When the recoil ejection of SO2 from the surface of O-modified monolayer MoS2 (11.5 O/nm²) (kick along the outward normal to the group SO2 as a whole, which has 2 S-O bonds to the surface and whose S lies 3.55 Å below the highest atom, 1.40 nm² cell at 0 K, one trajectory after a recoil of 2.747 eV, the departing fragment being the kicked atoms with any ligands that hung on them, less any that have broken away) is calculated with r2SCAN molecular dynamics (remark: may be off, as the trajectory didn't conserve energy well), the elevation gain of the departing fragment at 377.03 fs is 3.50 angstrom.